DFT results

MgZnO₂, Pmc2₁ phase, with 6.25% of Zn replaced by Ta (1.3 × 10^21 cm^-3), long-range-ordered alloy, q = 0 dopant with periodic images, r2SCAN lattice of the undoped host, site point group m, no SOC by r²SCAN (remark: not checked against measurements; another form is close in energy, and other methods may prefer it; its carriers are neither clearly free nor bound) -> mean energy of the second-lowest Ta d level in the conduction band relative to the VBM 5.23 eV, onset of the second-lowest Ta d-derived conduction-band level above the VBM 5.08 eV, highest energy of the second Ta d-like level from the bottom in the conduction band above the top of the valence band 5.38 eV, filling of the second-lowest tantalum d level in the conduction band 0.0 %, on-site Ta contribution to the second-lowest Ta d state in the conduction band 56 %